crystal & symmetry & system & theory & remark & result \\
\hline
bare RuAl(110) & - & S atom (bonded to 2 O, and to 2 Ru of the surface) of intact adsorbed SO2, coverage 1.00 per nm² & RPBE ΔSCF on r2SCAN+rVV10 geometries & its lab check passed, but had no case like this & core-level S 2p3/2 binding energy (from the Fermi level, calibrated to one measured line) 164.90 eV \\
Co at the (10$\bar{1}$3)[1$\bar{2}$10] symmetric tilt grain boundary of hcp Ru & - & substitutional at a Ru site 2.3 Å from the GB plane, one solute per 0.67 nm² & DFT-r2SCAN & this method missed its lab check & segregation energy from a substitutional site in bulk Ru (negative if bound) -0.05 eV \\
an extra Li atom in amorphous Si2N2O & - & charge +1, mean over cells' lowest sites & DFT-r2SCAN & this method missed its lab check; a learned potential made the glass; the guest binds to a flaw of the glass in some cells & distance from Li to its nearest atom 1.93 Å \\
Pca2₁ ZrO$_2$ with 3.12% Ta on cation sites and 1.56% N on anion sites & - & fully relaxed Zr$_{31}$TaO$_{63}$N supercell, one special quasi-random structure & DFT-r2SCAN & not checked against measurements & lattice constant a 5.284 Å; lattice constant b 5.066 Å; lattice constant c 5.095 Å \\
GaN(0001), with OH on three in four of the top Ga atoms and H2O on the rest & - & band of the O-H stretch of hydrogen-bonded OH2 bonded to Ga (the 3rd highest in wavenumber of 5 such; one mode per cell), 1.0 nm² cell & DFT-PBEsol & not checked against measurements; the slab has an unscreened polarization field & infrared intensity (per cell, field normal to the surface) 2.6 km/mol \\
the reaction SiCl4* → SiCl3* + Cl* on Si-terminated NiSi2(111) & - & - & harmonic transition-state theory on r2SCAN+rVV10//rev-vdW-DF2 & the same calculation in rev-vdW-DF2 missed its lab check on barriers & log10 of the forward rate constant in s⁻¹ (200 °C) 4.0; log10 of the forward rate constant in s⁻¹ (300 °C) 5.4; log10 of the forward rate constant in s⁻¹ (400 °C) 6.4; log10 of the backward rate constant in s⁻¹ (300 °C, per site at unit coverages) -4.8; log10 of the reaction probability per collision from the gas (300 °C) -7.0 \\
Cu2O(100) with 5.6 bridging OH per nm² (a model of copper's native oxide) versus amorphous SiO2 with 4.1 OH per nm² & - & initial uptake of HfCl4 after the inhibitor (dimethylamino)trimethylsilane (100 Pa; a full layer wherever it stays), precursor at 10 Pa & transition-state theory on optB88-vdW//r2SCAN+rVV10 (no better than guessing on published processes) & r2SCAN+rVV10 missed its lab check on sticking probabilities; first steps on ideal surfaces, not a film's selectivity; one patch of a glass that a learned potential made; the limits are for a further step that takes 1 s or no time; the slab has a lower form; this approach missed its lab check on selectivity; uptake on SiO2 may be too high; uptake on oxidised Cu is rough & lower limit of log10 of the uptake rate on oxidised Cu over that on SiO2 (150 °C) -8.2; lower limit of log10 of the uptake rate on oxidised Cu over that on SiO2 (250 °C) -6.0; upper limit of log10 of the uptake rate on oxidised Cu over that on SiO2 (150 °C) -3.8; upper limit of log10 of the uptake rate on oxidised Cu over that on SiO2 (250 °C) -3.2 \\
Σ3 [1$\bar{1}$0](111) symmetric tilt grain boundary in RhAl of CsCl type, doped with N on an interstitial site & - & lowest-energy interstitial site, one solute atom per 0.61 nm² & DFT-r2SCAN & not checked against measurements & segregation energy from an interstitial site in bulk RhAl (negative if bound) -1.28 eV \\
tetragonal (P42/nmc) HfO$_2$ doped with 6.25 at.% Si (cation basis) & - & in-plane cell vectors of the polar phase's (111) plane scaled by -1% biaxial strain, own orientation of lowest energy, one special quasi-random Hf$_{30}$Si$_2$O$_{64}$ cell & DFT-r2SCAN & not checked against measurements; the tetragonal cell is distorted, and is tetragonal only on average & computed band gap (counting any defect levels) 5.09 eV \\
CoSi & P213 & free-standing 1.1 nm thick (100) film, 20 atomic layers, both faces Co/Si-terminated and cut 0.87 Å above the next Co/Si layer, with 5.2 F atoms/nm² adsorbed in an ordered layer on the top face & PBEsol on rescaled r2SCAN geometries & not checked against measurements & adsorption energy per F atom (against ½ F2, negative if bound, without zero-point energy) -3.76 eV \\
dissociative ionization of gas-phase NH$_2$Cl by electron impact to give NH$_2$⁺ + Cl + 2e⁻ & - & - & PBE0-D3(BJ)//ωB97X-D3(BJ) & not checked against measurements & thermochemical threshold energy at 0 K 13.66 eV \\
CoAl & No. 221 & freestanding 1.84 nm (100) film, 13 atomic layers, Al-terminated on both sides, T = 300 K, transport along [010], projected onto atomic spheres & DFT-PBEsol & - & share of the ballistic conductance (layer 1 from the top, Al) 2.1 %; share of the ballistic conductance (layer 2 from the top, Co) 19.5 %; share of the ballistic conductance (layer 3 from the top, Al) 0.8 %; share of the ballistic conductance (layer 4 from the top, Co) 14.7 %; share of the ballistic conductance (layer 5 from the top, Al) 0.5 %; share of the ballistic conductance (layer 6 from the top, Co) 12.1 % \\
dissociative electron ionisation of an isolated YCl molecule (products: Y, Cl⁺, 2 e⁻) & - & - & PBE0-D3(BJ)//ωB97X-D3(BJ) & not checked against measurements; an atom's spin-orbit lowering may be too small & thermochemical threshold energy at 0 K 18.10 eV \\
Si(001)-2×1 with Cl termination & - & reaction AsH3(g) + Cl* → AsH2* + HCl(g) (exchange with a surface group; the two bonds swap partners) at a surface Si atom, 2.36 nm² supercell & HSE06-D3(BJ)//r2SCAN+rVV10 & its k-points omit Γ, so the gap may be too wide & computed gap of the thin slab with its surface states (before the step) 2.29 eV; highest occupied level of the slab (before the step, relative to vacuum) -6.68 eV; lowest unoccupied level of the slab (before the step, relative to vacuum) -4.40 eV; computed gap of the thin slab with its surface states (after the step, with any gaseous product gone) 2.29 eV; highest occupied level of the slab (after the step, with any gaseous product gone, relative to vacuum) -6.59 eV; lowest unoccupied level of the slab (after the step, with any gaseous product gone, relative to vacuum) -4.30 eV \\
Si dangling bond back-bonded to two N and one O near the Si$_4$O$_5$N$_2$/Si(001) interface & - & 1.9 Å into the amorphous Si4O5N2 from interface 1, total charge 0, reaction: Si-H + HCl → Si-Cl + H2 & r2SCAN+rVV10 & one path at one site in one model; not checked against measurements & energy of the initial state relative to the neutral passivated site alone and HCl in the gas -0.42 eV; energy of the transition state relative to the neutral passivated site alone and HCl in the gas 1.34 eV; energy of the final state relative to the neutral passivated site alone and HCl in the gas -0.72 eV; reaction energy from separated reactants to separated products -0.62 eV \\
the gas-phase reaction Hf(CH3)2Cp2 → HfCp2 + C2H6 & - & - & PBE0-D3(BJ) & not checked against measurements; a ground state's spin is unsure & reaction enthalpy at 298 K 207.6 kJ/mol; reaction entropy at 298 K and 1 bar 156 J/(mol K) \\
alpha-Al$_2$O$_3$ & - & $\mathrm{Os_{Al}}$, spin state with total moment 1 μB for defect charge 0 and 0 μB for defect charge -1 & DD-r2SCAN & such values missed their lab check & emission width at 0 K (electron capture at charge 0) 0.70 eV; emission width at 0 K (hole capture at charge -1) 0.73 eV \\
monoclinic Ga$_2$O$_3$ & - & $\mathrm{Cu_{Ga}}$, charge -1, spin 1/2, on the Ga site with 6 O at a mean 2.00 Å, about C1 symmetry, nucleus: O with 2 Ga at 1.80 to 1.88 Å and 1 Cu at 2.08 Å, 2.08 Å from the atom with the most spin & PBEsol on HSE06 geometries & - & isotropic ¹⁷O hyperfine coupling a -9.13 MHz; axial ¹⁷O hyperfine coupling b (A∥ = a + 2b) -5.91 MHz; quadrupole coupling eQVzz/h of ¹⁷O -4.45 MHz; net spin on the atom (in its Voronoi cell) 0.032 electrons \\
gas-phase reaction Sc(Me-amd)3 → Sc(CH3NC(CH3)NCH2)(Me-amd)2 + H & - & Me-amd: N,N'-dimethylacetamidinate & a collision-limit estimate on ωB97M(2)//PBE0-D3(BJ) with Lindemann falloff & not checked against measurements & log10 of an upper bound on the rate constant in s⁻¹ (300 °C, in 100 Pa of N2) -16.7 \\
the gas-phase reaction Sc(OtBu)3 + H2O → Sc(OH)(OtBu)2 + tBuOH & - & - & PBE0-D3(BJ) & - & magnitude of the transition state's imaginary frequency 926 cm-1; O-H distance in the transition state (breaking bond) 1.201 Å; Sc-O distance in the transition state (breaking bond) 2.074 Å; O-H distance in the transition state (forming bond) 1.232 Å; Sc-O distance in the transition state (forming bond) 2.121 Å \\
adsorbed NH$_3$ on the silicon-terminated (210) surface of TiSi (indexed with b < c < a) & - & - & r2SCAN+rVV10//rev-vdW-DF2 & the same calculation in rev-vdW-DF2 missed its lab check & adsorption energy (negative if bound) -1.30 eV \\
a shorted capacitor of polar (Pca21) Hf0.5Zr0.5O2 (001) between Mo(110) electrodes & - & 8 cation planes thick, ordered alloy, bcc Mo strained to fit the film, abrupt single-domain model, polarization counted from cubic fluorite, with 1/6 O removed for each outermost cation at its top interface, polarized toward the top interface, planes counted from the interface that the polarization points away from & r2SCAN+rVV10 & not checked against measurements & density of states at the Fermi level in cation plane 1 0.096 per eV per cation; density of states at the Fermi level in cation plane 2 0.0058 per eV per cation; density of states at the Fermi level in cation plane 3 0.00030 per eV per cation; density of states at the Fermi level in cation plane 4 2.7e-05 per eV per cation; density of states at the Fermi level in cation plane 5 6e-05 per eV per cation; density of states at the Fermi level in cation plane 6 0.00073 per eV per cation \\
gaseous GaF2(CH3) & - & - & RPBE//r2SCAN+rVV10 & only r2SCAN+rVV10 has a lab check's verdict & dimerisation energy (per dimer, negative if bound) -1.17 eV \\
the reaction Ni(CH2CHCH2)2* → Ni(CH2CHCH2)(CH2CCH2)* + H* on Ni-terminated δ-Ni2Si(100) (axes b < a < c) & - & - & optB88-vdW//rev-vdW-DF2 & the same calculation in rev-vdW-DF2 missed its lab check & activation barrier from the adsorbed reactant 0.85 eV; energy of the transition state relative to the gas-phase reactant -1.87 eV \\